First-principles data

| crystal | symmetry | functional | constant-volume specific heat capacity at 298 K [J/(g K)] |
|---|---|---|---|
| AgSc5Se8 | F-43m | r2SCAN+rVV10 | 0.342 |
| C5H9NO2PbS | #4 | r2SCAN+rVV10 | 0.545 |
| HgCd3Te4 | #121 | r2SCAN+rVV10 | 0.186 |
| K2Ag4S3 | #12 | r2SCAN | 0.357 |